{"formula": "H-covered Si(100)-(2×1) at 1 ML (one H per dimer atom)", "case": "reaction Si-H* + MoO2Cl2 → Si-Cl* + MoHO2Cl (ligand's swap with surface hydrogen), 1.18 nm² surface cell", "xc": "r2SCAN+rVV10", "length of the new Si-Cl bond in the product [Å]": 2.08}